A Pt-on-Ag substitution (Pt_Ag) in AgBC4N4 (#215) (substituted fraction x = 1/4) was studied in HSE06 (remark: doubtful), where its calculated widest gap near the Fermi level equals 2.687 eV.

Within r2SCAN, CdI2-type PdTe2 is found to have a lattice constant a of 4.072 Å and a lattice constant c of 5.222 Å. Measurements on it find a = 4.037, c = 5.126 Å (Cd(OH)2 type, 293 K, X-ray powder diffraction).

A Mo-on-Hg substitution (Mo_Hg) in stannite HgCu2GeS4 (substituted fraction x = 1/4) was studied in LDA (remark: doubtful: it includes the strain energy of another functional's geometry), where its substitution energy equals 1.25 eV.

VTi3C2P2 (#156) was studied in PBEsol, where its density of states within about 0.4 eV of the Fermi level equals 0.458 states/eV per atom.

MoNbS3Se (#6) was studied in r²SCAN+D3(BJ), where its mean spacing of the layers equals 6.094 Å.

The (001) surface of MnIr2Ni6 (P-1) (10.8 Å film) was studied in r2SCAN (remark: not the ground state), where its surface energy equals 2.47 J/m2.

Within r²SCAN+SOC, an Ag-on-Au substitution (Ag_Au) in AuHfN (#166) (substituted fraction x = 1/8) is found to have a substitution energy of 0.62 eV.

Within LDA, Br substituting for Te in 1T-SiTe2 (P-3m1) (1 in 18) is found to have a density of states within about 0.4 eV of the Fermi level of 0.397 states/eV per atom.

Within MACE-MPA-0 (machine-learned potential), Sn3Ba (#139) is found to have an elastic constant C44 of 20.09 GPa, a Poisson's ratio (Hill average) of 0.292, a longitudinal speed of sound in a polycrystal of 3.007 km/s, a transverse speed of sound in a polycrystal of 1.630 km/s and an elastic Debye temperature of 169.6 K.

In2PdLa2 (010) (#12) (thickness t = 6.0 Å) was studied in rev-vdW-DF2, where its work function equals 3.54 eV.

Within r²SCAN+SOC, RhV7 (100) (#139) (thickness t = 4.2 Å) is found to have a density of states within about 0.2 eV of the Fermi level of 1.583 states/eV per atom.

Within N12, the neutral H interstitial (H_i) in GaNi14V (#123) (32 atoms/cell) is found to have a density of states within about 0.4 eV of the Fermi level of 1.432 states/eV per atom, a spin polarisation near the Fermi level of -25.26 %, a net spin moment of the cell of 6.793 μB and a largest spin moment on one atom of 0.519 μB.